Calculated properties

TiCo4Be3 (space group P4/mmm), spin-orbit: if heavy by r2SCAN meta-GGA -> minimum over directions of the phonon-limited resistivity ρ at 300 K (r2SCAN, with SOC correction if any) 8.60 micro-ohm cm, maximum-to-minimum directional resistivity ratio from r2SCAN with any spin-orbit coupling correction 1.17, ρ_ph(77 K) from Ziman's resistivity formula 0.98 micro-ohm cm, temperature coefficient of the phonon-limited resistivity at 300 K (r2SCAN, with any spin-orbit correction) 0.405 % per K, electron Drude lifetime τ_D at T = 300 K from r2SCAN, with spin–orbit correction if any 27.0 fs, unscreened plasma frequency (r2SCAN, spin-orbit corrected where applicable) 4.36 eV
SrCo2Al9 (space group P6/mmm), spin-orbit: if heavy by r2SCAN meta-GGA -> minimum over directions of the phonon-limited resistivity ρ at 300 K (r2SCAN, with SOC correction if any) 8.05 micro-ohm cm, maximum-to-minimum directional resistivity ratio from r2SCAN with any spin-orbit coupling correction 2.02, electrical resistivity due to phonon scattering at 77 K in the Ziman approximation, using r2SCAN with any correction for spin-orbit interaction 1.31 micro-ohm cm, temperature coefficient of the phonon-limited resistivity at 300 K (r2SCAN, with any spin-orbit correction) 0.398 % per K, electron Drude lifetime τ_D at T = 300 K from r2SCAN, with spin–orbit correction if any 36.3 fs, unscreened plasma frequency (r2SCAN, spin-orbit corrected where applicable) 3.33 eV
Y3NiRh2 (space group Pnma) by r2SCAN meta-GGA -> minimum over directions of the phonon-limited resistivity ρ at 300 K (r2SCAN, with SOC correction if any) 38.54 micro-ohm cm
ordered NiGe0.25Si0.75 (space group Pm), spin-orbit: if heavy by r2SCAN meta-GGA -> minimum over directions of the phonon-limited resistivity ρ at 300 K (r2SCAN, with SOC correction if any) 9.35 micro-ohm cm, maximum-to-minimum directional resistivity ratio from r2SCAN with any spin-orbit coupling correction 1.10, electrical resistivity due to phonon scattering at 77 K in the Ziman approximation, using r2SCAN with any correction for spin-orbit interaction 1.18 micro-ohm cm, temperature coefficient of the phonon-limited resistivity at 300 K (r2SCAN, with any spin-orbit correction) 0.384 % per K, electron Drude lifetime τ_D at T = 300 K from r2SCAN, with spin–orbit correction if any 17.6 fs, unscreened plasma frequency (r2SCAN, spin-orbit corrected where applicable) 5.34 eV
CrB3 (space group R-3m), spin-orbit: if heavy by r2SCAN meta-GGA -> minimum over directions of the phonon-limited resistivity ρ at 300 K (r2SCAN, with SOC correction if any) 7.07 micro-ohm cm, maximum-to-minimum directional resistivity ratio from r2SCAN with any spin-orbit coupling correction 2.29, ρ_ph(77 K) from Ziman's resistivity formula 0.47 micro-ohm cm, temperature coefficient of the phonon-limited resistivity at 300 K (r2SCAN, with any spin-orbit correction) 0.488 % per K, electron Drude lifetime τ_D at T = 300 K from r2SCAN, with spin–orbit correction if any 20.4 fs, unscreened plasma frequency (r2SCAN, spin-orbit corrected where applicable) 4.61 eV
Ni2InAs (space group Pmmn), spin-orbit: if heavy by r2SCAN meta-GGA -> minimum over directions of the phonon-limited resistivity ρ at 300 K (r2SCAN, with SOC correction if any) 10.07 micro-ohm cm, maximum-to-minimum directional resistivity ratio from r2SCAN with any spin-orbit coupling correction 2.60, electrical resistivity due to phonon scattering at 77 K in the Ziman approximation, using r2SCAN with any correction for spin-orbit interaction 3.05 micro-ohm cm, temperature coefficient of the phonon-limited resistivity at 300 K (r2SCAN, with any spin-orbit correction) 0.353 % per K, electron Drude lifetime τ_D at T = 300 K from r2SCAN, with spin–orbit correction if any 9.8 fs, unscreened plasma frequency (r2SCAN, spin-orbit corrected where applicable) 5.50 eV
YSc3V2B12 (space group P6/mmm), spin-orbit: if heavy by r2SCAN meta-GGA -> minimum over directions of the phonon-limited resistivity ρ at 300 K (r2SCAN, with SOC correction if any) 17.60 micro-ohm cm, maximum-to-minimum directional resistivity ratio from r2SCAN with any spin-orbit coupling correction 2.52, ρ_ph(77 K) from Ziman's resistivity formula 1.09 micro-ohm cm, temperature coefficient of the phonon-limited resistivity at 300 K (r2SCAN, with any spin-orbit correction) 0.511 % per K, electron Drude lifetime τ_D at T = 300 K from r2SCAN, with spin–orbit correction if any 20.2 fs, unscreened plasma frequency (r2SCAN, spin-orbit corrected where applicable) 3.32 eV
Ti3NbN4 (space group Pm-3m) by r2SCAN meta-GGA -> minimum over directions of the phonon-limited resistivity ρ at 300 K (r2SCAN, with SOC correction if any) 25.77 micro-ohm cm
Zr6BeB11 (space group P-62m), spin-orbit: if heavy by r2SCAN meta-GGA -> minimum over directions of the phonon-limited resistivity ρ at 300 K (r2SCAN, with SOC correction if any) 6.51 micro-ohm cm, maximum-to-minimum directional resistivity ratio from r2SCAN with any spin-orbit coupling correction 1.29, electrical resistivity due to phonon scattering at 77 K in the Ziman approximation, using r2SCAN with any correction for spin-orbit interaction 0.36 micro-ohm cm, phonon-limited TCR at 300 K 0.503 % per K, electron Drude lifetime τ_D at T = 300 K from r2SCAN, with spin–orbit correction if any 39.4 fs, unscreened plasma frequency (r2SCAN, spin-orbit corrected where applicable) 4.20 eV
ScTi2B6 (space group P6/mmm), spin-orbit: if heavy by r2SCAN meta-GGA -> minimum over directions of the phonon-limited resistivity ρ at 300 K (r2SCAN, with SOC correction if any) 6.73 micro-ohm cm, maximum-to-minimum directional resistivity ratio from r2SCAN with any spin-orbit coupling correction 1.87, electrical resistivity due to phonon scattering at 77 K in the Ziman approximation, using r2SCAN with any correction for spin-orbit interaction 0.18 micro-ohm cm, temperature coefficient of the phonon-limited resistivity at 300 K (r2SCAN, with any spin-orbit correction) 0.556 % per K, electron Drude lifetime τ_D at T = 300 K from r2SCAN, with spin–orbit correction if any 32.2 fs, unscreened plasma frequency (r2SCAN, spin-orbit corrected where applicable) 4.37 eV
YB2C2 (space group Pbam) by r2SCAN meta-GGA -> minimum over directions of the phonon-limited resistivity ρ at 300 K (r2SCAN, with SOC correction if any) 13.71 micro-ohm cm
MgCoB4 (space group Cmmm), spin-orbit: if heavy by r2SCAN meta-GGA -> minimum over directions of the phonon-limited resistivity ρ at 300 K (r2SCAN, with SOC correction if any) 13.58 micro-ohm cm, maximum-to-minimum directional resistivity ratio from r2SCAN with any spin-orbit coupling correction 2.21, electrical resistivity due to phonon scattering at 77 K in the Ziman approximation, using r2SCAN with any correction for spin-orbit interaction 0.59 micro-ohm cm, temperature coefficient of the phonon-limited resistivity at 300 K (r2SCAN, with any spin-orbit correction) 0.554 % per K, electron Drude lifetime τ_D at T = 300 K from r2SCAN, with spin–orbit correction if any 33.7 fs, unscreened plasma frequency (r2SCAN, spin-orbit corrected where applicable) 2.64 eV
molybdenum monoarsenide (space group P-6m2), spin-orbit: if heavy by r2SCAN meta-GGA -> minimum over directions of the phonon-limited resistivity ρ at 300 K (r2SCAN, with SOC correction if any) 12.08 micro-ohm cm, maximum-to-minimum directional resistivity ratio from r2SCAN with any spin-orbit coupling correction 1.34, electrical resistivity due to phonon scattering at 77 K in the Ziman approximation, using r2SCAN with any correction for spin-orbit interaction 1.80 micro-ohm cm, temperature coefficient of the phonon-limited resistivity at 300 K (r2SCAN, with any spin-orbit correction) 0.377 % per K, electron Drude lifetime τ_D at T = 300 K from r2SCAN, with spin–orbit correction if any 13.5 fs, unscreened plasma frequency (r2SCAN, spin-orbit corrected where applicable) 4.99 eV
Mg2Zr3H10 (space group R-3m), spin-orbit: if heavy by r2SCAN meta-GGA -> minimum over directions of the phonon-limited resistivity ρ at 300 K (r2SCAN, with SOC correction if any) 13.63 micro-ohm cm, maximum-to-minimum directional resistivity ratio from r2SCAN with any spin-orbit coupling correction 717.12, electrical resistivity due to phonon scattering at 77 K in the Ziman approximation, using r2SCAN with any correction for spin-orbit interaction 2.68 micro-ohm cm, temperature coefficient of the phonon-limited resistivity at 300 K (r2SCAN, with any spin-orbit correction) 0.411 % per K, electron Drude lifetime τ_D at T = 300 K from r2SCAN, with spin–orbit correction if any 23.4 fs, unscreened plasma frequency (r2SCAN, spin-orbit corrected where applicable) 3.20 eV
CoRhAl6 (space group P31m), spin-orbit: if heavy by r2SCAN meta-GGA -> minimum over directions of the phonon-limited resistivity ρ at 300 K (r2SCAN, with SOC correction if any) 15.62 micro-ohm cm, maximum-to-minimum directional resistivity ratio from r2SCAN with any spin-orbit coupling correction 1.58, electrical resistivity due to phonon scattering at 77 K in the Ziman approximation, using r2SCAN with any correction for spin-orbit interaction 2.43 micro-ohm cm, temperature coefficient of the phonon-limited resistivity at 300 K (r2SCAN, with any spin-orbit correction) 0.380 % per K, electron Drude lifetime τ_D at T = 300 K from r2SCAN, with spin–orbit correction if any 20.4 fs, unscreened plasma frequency ω_p from the r²SCAN functional 3.67 eV
Ru2Si (space group Pnma) by r2SCAN meta-GGA -> minimum over directions of the phonon-limited resistivity ρ at 300 K (r2SCAN, with SOC correction if any) 26.26 micro-ohm cm
K3AgMo4O12 (space group Im-3m), spin-orbit: if heavy by r2SCAN meta-GGA -> minimum over directions of the phonon-limited resistivity ρ at 300 K (r2SCAN, with SOC correction if any) 9.89 micro-ohm cm, maximum-to-minimum directional resistivity ratio from r2SCAN with any spin-orbit coupling correction 1.00, electrical resistivity due to phonon scattering at 77 K in the Ziman approximation, using r2SCAN with any correction for spin-orbit interaction 0.48 micro-ohm cm, phonon-limited TCR at 300 K 0.522 % per K, electron Drude lifetime τ_D at T = 300 K from r2SCAN, with spin–orbit correction if any 19.7 fs, unscreened plasma frequency (r2SCAN, spin-orbit corrected where applicable) 5.01 eV
Sc3NbBe4Si4 (space group P-3m1), spin-orbit: if heavy by r2SCAN meta-GGA -> minimum over directions of the phonon-limited resistivity ρ at 300 K (r2SCAN, with SOC correction if any) 25.13 micro-ohm cm, maximum-to-minimum directional resistivity ratio from r2SCAN with any spin-orbit coupling correction 1.68, ρ_ph(77 K) from Ziman's resistivity formula 2.28 micro-ohm cm, temperature coefficient of the phonon-limited resistivity at 300 K (r2SCAN, with any spin-orbit correction) 0.427 % per K, electron Drude lifetime τ_D at T = 300 K from r2SCAN, with spin–orbit correction if any 16.2 fs, unscreened plasma frequency (r2SCAN, spin-orbit corrected where applicable) 3.22 eV
Ti4GaC3 MAX phase, spin-orbit: if heavy by r2SCAN meta-GGA -> minimum over directions of the phonon-limited resistivity ρ at 300 K (r2SCAN, with SOC correction if any) 13.97 micro-ohm cm, maximum-to-minimum directional resistivity ratio from r2SCAN with any spin-orbit coupling correction 5.47, electrical resistivity due to phonon scattering at 77 K in the Ziman approximation, using r2SCAN with any correction for spin-orbit interaction 2.35 micro-ohm cm, temperature coefficient of the phonon-limited resistivity at 300 K (r2SCAN, with any spin-orbit correction) 0.420 % per K, electron Drude lifetime τ_D at T = 300 K from r2SCAN, with spin–orbit correction if any 26.1 fs, unscreened plasma frequency (r2SCAN, spin-orbit corrected where applicable) 3.13 eV
Mg2RhPdIn2 (space group P-4m2), spin-orbit: if heavy by r2SCAN meta-GGA -> minimum over directions of the phonon-limited resistivity ρ at 300 K (r2SCAN, with SOC correction if any) 6.66 micro-ohm cm, maximum-to-minimum directional resistivity ratio from r2SCAN with any spin-orbit coupling correction 2.83, electrical resistivity due to phonon scattering at 77 K in the Ziman approximation, using r2SCAN with any correction for spin-orbit interaction 1.55 micro-ohm cm, temperature coefficient of the phonon-limited resistivity at 300 K (r2SCAN, with any spin-orbit correction) 0.354 % per K, τ_Drude(300 K) 16.2 fs, unscreened plasma frequency ω_p from the r²SCAN functional 5.96 eV
TiV2CN2 (space group P63/mmc), spin-orbit: if heavy by r2SCAN meta-GGA -> minimum over directions of the phonon-limited resistivity ρ at 300 K (r2SCAN, with SOC correction if any) 26.62 micro-ohm cm, maximum-to-minimum directional resistivity ratio from r2SCAN with any spin-orbit coupling correction 1.23, electrical resistivity due to phonon scattering at 77 K in the Ziman approximation, using r2SCAN with any correction for spin-orbit interaction 1.27 micro-ohm cm, phonon-limited TCR at 300 K 0.512 % per K, electron Drude lifetime τ_D at T = 300 K from r2SCAN, with spin–orbit correction if any 36.8 fs, unscreened plasma frequency (r2SCAN, spin-orbit corrected where applicable) 2.09 eV
Ni3BeZn2 (space group P4/mmm), spin-orbit: if heavy by r2SCAN meta-GGA -> minimum over directions of the phonon-limited resistivity ρ at 300 K (r2SCAN, with SOC correction if any) 3.08 micro-ohm cm, maximum-to-minimum directional resistivity ratio from r2SCAN with any spin-orbit coupling correction 1.71, ρ_ph(77 K) from Ziman's resistivity formula 0.53 micro-ohm cm, temperature coefficient of the phonon-limited resistivity at 300 K (r2SCAN, with any spin-orbit correction) 0.388 % per K, electron Drude lifetime τ_D at T = 300 K from r2SCAN, with spin–orbit correction if any 30.1 fs, unscreened plasma frequency (r2SCAN, spin-orbit corrected where applicable) 6.19 eV
Sc2Ga5O10 (space group R-3m), spin-orbit: if heavy by r2SCAN meta-GGA -> minimum over directions of the phonon-limited resistivity ρ at 300 K (r2SCAN, with SOC correction if any) 36.80 micro-ohm cm, maximum-to-minimum directional resistivity ratio from r2SCAN with any spin-orbit coupling correction 265.52, electrical resistivity due to phonon scattering at 77 K in the Ziman approximation, using r2SCAN with any correction for spin-orbit interaction 5.10 micro-ohm cm, temperature coefficient of the phonon-limited resistivity at 300 K (r2SCAN, with any spin-orbit correction) 0.458 % per K, electron Drude lifetime τ_D at T = 300 K from r2SCAN, with spin–orbit correction if any 14.1 fs, unscreened plasma frequency (r2SCAN, spin-orbit corrected where applicable) 2.51 eV
BaCuZn12 (space group Fm-3c), spin-orbit: if heavy by r2SCAN meta-GGA -> minimum over directions of the phonon-limited resistivity ρ at 300 K (r2SCAN, with SOC correction if any) 24.29 micro-ohm cm, maximum-to-minimum directional resistivity ratio from r2SCAN with any spin-orbit coupling correction 1.00, ρ_ph(77 K) from Ziman's resistivity formula 4.11 micro-ohm cm, temperature coefficient of the phonon-limited resistivity at 300 K (r2SCAN, with any spin-orbit correction) 0.356 % per K, electron Drude lifetime τ_D at T = 300 K from r2SCAN, with spin–orbit correction if any 17.5 fs, unscreened plasma frequency (r2SCAN, spin-orbit corrected where applicable) 3.39 eV
La3Ni4P4 (space group Immm) by r2SCAN meta-GGA -> minimum over directions of the phonon-limited resistivity ρ at 300 K (r2SCAN, with SOC correction if any) 80.01 micro-ohm cm